According to DFT (PBEsol), an ultrathin sheet of ordered SnS$_{0.5}$Se$_{0.5}$ (on the lattice of Ge2SSe) has a mean electron mass of 1.60 m_e.
According to RPBE+D3, ordered AlAs$_{0.75}$Sb$_{0.25}$ in Cm has a mean electron mass of 0.14 m_e.
According to DFT (PBE), SnZrBa$_2$O$_6$ in C2/m (on the lattice of Pb2ZrSnO6) has a mean electron mass of 0.39 m_e.
At the DFT (PBE) level, LaLuV2O8 in I-4m2 shows a mean electron mass of 1.18 m_e.
At the DFT (PBEsol) level, Al$_3$ScB$_2$N$_6$ in P1 shows a mean electron mass of 0.67 m_e.
According to PBE+D3(BJ), Ba$_4$Zn$_2$AsPBi$_2$ in Cm (+3% biaxial strain in the (001) plane, other dimensions held) has a mean electron mass of 0.84 m_e.
At the r²SCAN+D3(BJ) level, Al$_3$Ga$_5$Se$_6$S$_2$ in P3m1 shows a mean electron mass of 0.63 m_e.
According to r2SCAN meta-GGA, LuZnKH$_6$ in P3m1 (remark: doubtful: it relaxed to a cell whose proportions differ from the given one's by over 8%) has a mean electron mass of 0.50 m_e.